| crystal | system | theory | remark | initial-state Zn 1s core-level binding energy shift relative to the Zn average in the defect-free film [eV] | initial-state contribution to the Zn 1s binding energy shift, referenced to the same atom with no defect present [eV] |
|---|---|---|---|---|---|
| InGaZnO4 in the amorphous phase | Zn atom (bonded to 6 O; 3.92 Å from the defect) at an O vacancy holding two H (charge 0; as two H on metals; the missing O was bonded to 3 In and 1 Ga; nearest metals Ga at 1.7 Å, In at 2.1 Å, In at 2.3 Å, In at 2.6 Å and Zn at 3.4 Å) | DFT (r2SCAN) | not checked against measurements; a learned potential made the glass; with the core hole its sign may differ | -0.18 | 0.02 |